Calculated properties

Compound; Symmetry; Case; Theory; Remark; Result
Ti₃In; Cmcm; -; PBEsol; doubtful: the average over energy may be far from the value at the Fermi level itself, and can even change the other way; average DOS within approximately ±0.2 eV of the Fermi level 0.992 states/eV per atom
TiNb4N5; C2/m; at 12 GPa; r2SCAN; -; average DOS within approximately ±0.2 eV of the Fermi level 0.396 states/eV per atom
ordered Nb₂W₂.₅Mo₀.₅; P4/mmm; -; TM; -; average DOS within approximately ±0.2 eV of the Fermi level 0.517 states/eV per atom
MoCr2InB4; Pmmm; -; vdW-DF2; -; average DOS within approximately ±0.2 eV of the Fermi level 0.534 states/eV per atom
CaHf₂Pt₃; P4/mmm; -; N12; -; average DOS within approximately ±0.2 eV of the Fermi level 0.605 states/eV per atom
CdSb₂; P3̄m1; -; r2SCAN; -; "average DOS within approximately ±0.2 eV of the Fermi level 0.408 states/eV per atom; modulus of rigidity (Hill average) 19.67 GPa; E_VRH 51.35 GPa; total energy with respect to the I4122 structure 114.1 meV per atom; Poisson's ratio (Voigt–Reuss–Hill average) 0.305; polycrystalline longitudinal sound velocity 3.171 km s⁻¹"
L10 VRh; -; -; r2SCAN; -; "average DOS within approximately ±0.2 eV of the Fermi level 0.998 states/eV per atom; mean Fermi velocity ⟨vF⟩ 4.665 10⁵ m/s"
TiNbZrS₃Se₃; R3; -; rev-vdW-DF2; -; average DOS within approximately ±0.2 eV of the Fermi level 0.471 states/eV per atom
Ca3CuN2O; P4/mmm; +3% uniaxial strain along [001], other dimensions held; HSE12s; -; "average DOS within approximately ±0.2 eV of the Fermi level 0.443 states/eV per atom; energy relative to the unstrained structure 8.988 meV per atom; σ_uniaxial (tensile > 0) 6.087 GPa"
Co₃Ni₂Cu₂; R3m; at 9 GPa; PBEsol; -; "average DOS within approximately ±0.2 eV of the Fermi level 0.885 states/eV per atom; spin polarization around the Fermi energy -62.83 %; largest local spin magnetic moment μ_spin 1.579 Bohr magnetons"
CuGaF₄; P4̄3m; at 4 GPa; rev-vdW-DF2; -; average DOS within approximately ±0.2 eV of the Fermi level 1.345 states/eV per atom
1T-VSeS; P3m1; -; SCAN+rVV10; -; "average DOS within approximately ±0.2 eV of the Fermi level 0.785 states/eV per atom; mean Fermi velocity ⟨vF⟩ 2.881 10⁵ m/s"
B2 TaRu; Pm3̄m; at 1.5 GPa; r2SCAN-L; -; "average DOS within approximately ±0.2 eV of the Fermi level 1.596 states/eV per atom; mean Fermi velocity ⟨vF⟩ 3.318 10⁵ m/s"
Cu₃Sn₂Sb; P4/mmm; -; LDA; doubtful; average DOS within approximately ±0.2 eV of the Fermi level 0.405 states/eV per atom
WRu₂Pt; Amm2; -1% biaxial strain in the (001) plane; revTPSS; -; "average DOS within approximately ±0.2 eV of the Fermi level 0.735 states/eV per atom; energy relative to the unstrained structure 4.620 meV per atom; half-trace of the in-plane stress tensor (compression negative) -5.293 GPa"
Au₄MnTe₄; I4̄2m; -; PBEsol+SOC; -; "average DOS within approximately ±0.2 eV of the Fermi level 0.451 states/eV per atom; largest local spin magnetic moment μ_spin 3.958 Bohr magnetons; largest absolute orbital contribution to an atom's magnetic moment 0.017 Bohr magnetons"
CrFe₂Al; F4̄3m; -; r2SCAN; -; "average DOS within approximately ±0.2 eV of the Fermi level 0.870 states/eV per atom; mean Fermi velocity ⟨vF⟩ 1.994 10⁵ m/s; spin polarization around the Fermi energy 29.13 %; modulus of rigidity (Hill average) 75.28 GPa; E_VRH 186.0 GPa; elastic stiffness constant C11 167.6 GPa"
Zr₃NiGe₂Si₂; Pmm2; at 5 GPa; BEEF-vdW; -; average DOS within approximately ±0.2 eV of the Fermi level 0.396 states/eV per atom
MnVO₄; Cmmm; -; PBEsol; doubtful; "average DOS within approximately ±0.2 eV of the Fermi level 0.492 states/eV per atom; spin polarization around the Fermi energy -28.24 %; largest local spin magnetic moment μ_spin 2.588 Bohr magnetons"
BaAu2Al2; P4/nmm; -; LDA; -; average DOS within approximately ±0.2 eV of the Fermi level 0.618 states/eV per atom
LiSc₄Ru₂; R3̄m; -; rVV10; -; average DOS within approximately ±0.2 eV of the Fermi level 0.681 states/eV per atom
CdMoF₆; R3̄; on the lattice of MgMoF6; PBEsol; -; "average DOS within approximately ±0.2 eV of the Fermi level 0.939 states/eV per atom; spin polarization around the Fermi energy 100 %; largest local spin magnetic moment μ_spin 1.228 Bohr magnetons"
AgIn2LaBi2; P-3m1; -; vdW-DF-C09; -; average DOS within approximately ±0.2 eV of the Fermi level 0.581 states/eV per atom
Bi3S4; R-3m; -0.8% biaxial strain in the (0001) plane; vdW-DF-cx; -; average DOS within approximately ±0.2 eV of the Fermi level 0.337 states/eV per atom